Calculated properties

monoclinic SnGe3Si2N8 (Pm), biaxially strained by +3% in the (001) plane by PBEsol => electron effective mass 0.28 electron masses